Compound; Symmetry; Theory; Formation energy [eV per atom]
VMn3Se6; R-3; SevenNet-0 (machine-learned potential); -0.46